Computed values

Task: estimate the OrbMol (a learned potential, on PBE0 structures) result for the insertion of CHBr into H3C-SiH3.
Answer: insertion barrier height 10.62 kJ/mol, ΔE_r -361.42 kJ/mol and singlet–triplet separation of the inserting reagent 20.29 kJ/mol

Task: estimate the CCSD(T) at the basis limit result for the insertion of BCl into H3C-Si(OH)3.
Answer: insertion barrier height 88.09 kJ/mol, ΔE_r -226.38 kJ/mol and singlet–triplet separation of the inserting reagent 247.59 kJ/mol

Task: estimate the MP2 (Psi4) result for the insertion of Al(SiH3) into H3Si-SiH3.
Answer: insertion barrier height 21.72 kJ/mol, ΔE_r -130.35 kJ/mol and singlet–triplet separation of the inserting reagent 126.51 kJ/mol

Task: estimate the OrbMol (a learned potential, on PBE0 structures) result for the formation of H3C–Ga(NH2)–SiH3 from Ga(NH2) and H3C–SiH3 by insertion.
Answer: insertion barrier height 180.84 kJ/mol and ΔE_r -34.64 kJ/mol

Task: estimate the MP2 (PySCF) result for the formation of H3C–SiFCl–SnH3 from SiFCl and H3C–SnH3 by insertion.
Answer: insertion barrier height 88.88 kJ/mol, ΔE_r -191.73 kJ/mol and singlet–triplet separation of the inserting reagent 248.54 kJ/mol

Q: What does OrbMol (a learned potential, on PBE0 structures) give for the formation of H3Si–CF(OH)–SiH3 from CF(OH) and H3Si–SiH3 by insertion?
A: The insertion barrier height is 67.39 kJ/mol, the ΔE_r is -162.49 kJ/mol and the singlet–triplet separation of the inserting reagent is 247.77 kJ/mol.

Q: What does MP2 (PySCF) give for the formation of H3Si–InI–SnH3 from InI and H3Si–SnH3 by insertion?
A: The insertion barrier height is 139.86 kJ/mol, the ΔE_r is -4.42 kJ/mol and the singlet–triplet separation of the inserting reagent is 302.70 kJ/mol.

Q: What does OrbMol (a learned potential, on PBE0 structures) give for the formation of H3C–CFI–SiCl3 from CFI and H3C–SiCl3 by insertion?
A: The insertion barrier height is 45.80 kJ/mol, the ΔE_r is -256.27 kJ/mol and the singlet–triplet separation of the inserting reagent is 116.46 kJ/mol.

Task: estimate the MP2 (PySCF) result for the formation of H3C–Al(NH2)–SiH3 from Al(NH2) and H3C–SiH3 by insertion.
Answer: insertion barrier height 150.81 kJ/mol and ΔE_r -97.65 kJ/mol

Task: estimate the CCSD(T) (Psi4, basis: jun-cc-pV(T+d)Z) result for the insertion of CHF into H3C-SiH3.
Answer: insertion barrier height 20.36 kJ/mol, ΔE_r -319.82 kJ/mol and singlet–triplet separation of the inserting reagent 60.34 kJ/mol

Q: What does OrbMol (a learned potential, on PBE0 structures) give for the formation of H3C–CHF–SnH3 from CHF and H3C–SnH3 by insertion?
A: The insertion barrier height is 3.65 kJ/mol, the ΔE_r is -325.30 kJ/mol and the singlet–triplet separation of the inserting reagent is 65.71 kJ/mol.

Q: What does CCSD(T) at the basis limit give for the formation of H3Si–As(NH2)–SiH3 from As(NH2) and H3Si–SiH3 by insertion?
A: The insertion barrier height is 10.66 kJ/mol, the ΔE_r is -200.01 kJ/mol and the singlet–triplet separation of the inserting reagent is -19.38 kJ/mol.

Task: estimate the MP2 (Psi4) result for the formation of H3Si–Ga(PH2)–GeH3 from Ga(PH2) and H3Si–GeH3 by insertion.
Answer: insertion barrier height 76.95 kJ/mol, ΔE_r -88.82 kJ/mol and singlet–triplet separation of the inserting reagent 198.27 kJ/mol

Task: estimate the ωB97M-V (Psi4) result for the formation of H3Si–P(NH2)–SiH3 from P(NH2) and H3Si–SiH3 by insertion.
Answer: insertion barrier height 6.84 kJ/mol, ΔE_r -215.37 kJ/mol and singlet–triplet separation of the inserting reagent 4.38 kJ/mol

Task: estimate the r2SCAN (Psi4) result for the formation of H3Si–AlBr–GeH3 from AlBr and H3Si–GeH3 by insertion.
Answer: insertion barrier height 77.54 kJ/mol and singlet–triplet separation of the inserting reagent 240.86 kJ/mol

Q: What does CCSD(T) at the basis limit give for the insertion of BCl into H3Si-SiH3?
A: The insertion barrier height is 63.53 kJ/mol, the ΔE_r is -210.72 kJ/mol and the singlet–triplet separation of the inserting reagent is 247.59 kJ/mol.